cross-layer V_Se–S_Se complex in freestanding single-layer 2H-WSe2 by HSE06 (remark: not checked against measurements) => binding energy of the complex (neutral pair from neutral constituents, isolated defects minus complex) 0.08 eV